First-principles data

formula; space group; system; method; remark; result
zinc-blende Si0.5Ge0.5; -; platinum dopant on a silicon site, an ordered alloy, charge -2, atom: Ge with 3 Si at 2.35 to 2.40 Å and 1 Pt at 2.38 Å, 2.4 Å from the defect; PBEsol ΔSCF on r2SCAN geometries; "such values missed their lab check; metastable, as the same atoms form a lower defect; the ground state's spin is unsure; one k-point can split like atoms by about 0.3 eV"; Ge 2p binding energy shift with respect to the pristine bulk -1.04 eV
A-La2O3; -; germanium dopant on a lanthanum site paired with a hafnium dopant on a lanthanum site, charge +2, atom: Ge with 4 O at 1.76 to 1.81 Å, part of the defect; PBEsol ΔSCF on r2SCAN geometries; such values missed their lab check; Ge 2p binding energy minus that of germanium substituting for lanthanum in charge state +1 0.03 eV
SiO2 on Si0.75Ge0.25(001) strained to Si; -; "Ge atom (bonded to 3 Si at 2.38 to 2.41 Å and 1 Ge at 2.43 Å; 4.8 Å from the defect's centre; 6.2 Å into the Si0.75Ge0.25 from the interface) at interstitial H (charge -1; 8.7 Å into the Si0.75Ge0.25 from the interface) in a stack"; PBEsol ΔSCF on HSE06 geometries; "atoms' shifts narrowly missed their lab check; one small model of the interface; the alloy is an ordered stand-in"; "Ge 2p CLS vs. the same atom with the defect absent -0.33 eV; Ge 2p ΔBE, initial-state part (with defect minus without, same atom) -0.32 eV; final-state relaxation contribution to the Ge 2p BE shift vs. the same atom with no defect -0.01 eV"
Ge-I; -; substitutional bismuth paired with substitutional carbon, at the measured lattice, charge -1, atom: Ge with 1 C at 1.98 Å and 3 Ge at 2.43 to 2.52 Å, 2.0 Å from the defect; PBEsol ΔSCF on r2SCAN geometries; "such values missed their lab check; one k-point can split like atoms by about 0.3 eV"; Ge 2p binding energy shift with respect to the pristine bulk 0.02 eV
alpha-quartz GeO2; P3121; F on O's site next to F on O's site, charge 0, atom: Ge with 2 O at 1.76 to 1.78 Å, 1 F at 1.78 Å and 1 Ge at 2.46 Å, 1.1 Å from the defect; PBEsol ΔSCF on r2SCAN geometries; such values missed their lab check; Ge 2p binding energy shift with respect to the pristine bulk -0.13 eV
coherent epitaxial Si0.5Ge0.5 film on Si(001); -; "Ge atom (bonded to 4 Si at 2.38 to 2.40 Å; 3.9 Å from the defect's centre; 0.7 Å into the Si0.5Ge0.5 from the interface) at a Si vacancy (charge 0; 2.0 Å into the Si from the interface) in a stack"; HSE06 ΔSCF; "atoms' shifts narrowly missed their lab check; one small model of the interface"; ΔEB(Ge 2p) with respect to the mean EB inside the Si0.5Ge0.5 without the defect -0.08 eV
monoclinic ZrO2; -; germanium dopant on a zirconium site paired with a lanthanum dopant on a zirconium site, charge -1, atom: Ge with 6 O at 1.83 to 2.04 Å, part of the defect; r2SCAN ΔSCF; such values missed their lab check; "Ge 2p binding energy minus that of germanium substituting for zirconium in charge state 0 -0.25 eV; Ge 2p initial-state CLS vs. Ge_Zr (q = 0) -0.27 eV; final-state relaxation contribution to the Ge 2p BE shift (reference: Ge on the Zr sublattice at charge 0) 0.02 eV"